First-principles data

| compound | case | method | remark | solute segregation energy to the lowest-energy site from a substitutional site in bulk Mo (negative if bound) [eV] |
|---|---|---|---|---|
| ruthenium at the Σ5 (310)[001] symmetric tilt grain boundary in bcc molybdenum | Γ = 1/0.78 atoms/nm² | r²SCAN | this method missed its lab check | -0.68 |